First-principles data

With r²SCAN, we obtain for AlAu2La [Pnma] a mean Bader atomic volume of lanthanum of 21.8 Å^3, a mean Bader atomic volume of gold of 27.6 Å^3 and a mean Bader atomic volume of aluminum of 10.0 Å^3.